Simulation summary

At the DFT-r2SCAN level, Mo2CoGe [F-43m] (on the lattice of Fe2CoGe) shows a density of states within about 0.2 eV of the Fermi level of 0.536 states/eV per atom, a mean Fermi velocity of 3.517 10⁵ m/s, a spin polarisation near the Fermi level of 73.43 % and a largest spin moment on one atom of 0.772 μB.

At the DFT-HSE06 level, Cs2BaTe2 [Ibam] shows a calculated smallest direct gap of 2.848 eV and a hole mass (harmonic mean over directions) of 1.103 m_e.

According to MACE-MPA-0 (machine-learned potential), GeCu2O4 [C2/c, monoclinic] (-1.5% equibiaxial strain in (110)) (remark: doubtful: it relaxed to a cell whose proportions differ from the given one's by over 8%) has a volume of 12 Å³ per atom.

According to DFT-PBEsol, Co2Ir2NiAg [Amm2] (spins parallel) has a lattice constant a of 3.571 Å, a lattice constant b of 3.767 Å, a lattice constant c of 11.30 Å, a density of 14.61 g/cm³ and a mean distance to the nearest neighbour of 2.553 Å.

According to DFT-HSE06, strontium fluorotitanate [R-3m, rhombohedral] (lattice parameters set to SrCrF6 values) has a calculated band gap of 6.6 eV.

At the HISS level, Pt5Ni [P4/mmm, tetragonal] (non-spin-polarized) shows a density of states within about 0.4 eV of the Fermi level of 1.034 states/eV per atom.

At the MS-PBEl level, Ir2PtNi [I-4m2] (remark: doubtful: the average over energy may be far from the value at the Fermi level itself, and can even change the other way) shows a density of states within about 0.2 eV of the Fermi level of 1.146 states/eV per atom.

At the r2SCAN0 level, tungstia [Pm-3m, cubic] shows a calculated band gap of 2.6 eV. In the lab, WO3 (P21/c) shows a band gap of 2.7 eV (indirect).

At the DFT-r2SCAN level, CsTlRuH6 [F-43m] shows a calculated band gap of 0.0 eV.

According to DFT-HSE06, Mg4IrNiIn2 [P-6m2] (on the lattice of Mg4IrPtIn2) has a calculated band gap of 0.0 eV.

At the DFT-PBEsol level, Bi2SbS2 [C2/m, monoclinic] shows a density of states within about 0.2 eV of the Fermi level of 0.092 states/eV per atom.

At the HSE06+D3 level, TlGaCl6 [C2, monoclinic] shows an onset of strong absorption (10 per μm) of 4.183 eV, a reflectance at 589 nm of 9.852 %, a refractive index at 589 nm of 1.915, an extinction coefficient at 589 nm of 0.000, a refractive index at 193 nm of 1.839 and an extinction coefficient at 193 nm of 0.681.

At the BLYP level, HfAg [P4/nmm, tetragonal] (+0.75% shear deformation between [100] and [001]) shows a calculated band gap of 0.0 eV.

According to vdW-DF2, Nb6AgPd3 [Amm2, orthorhombic] (remark: doubtful: it includes the strain energy of another functional's geometry) has a formation energy of -0.1 eV per atom.

At the DFT (LDA) level, ZrV2Se4Te2 [P3m1, trigonal] (non-spin-polarized) shows a density of states within about 0.4 eV of the Fermi level of 0.764 states/eV per atom.

At the HSE12s level, ScZnAlSn [Pmmm, orthorhombic] shows a bulk modulus of 76 GPa.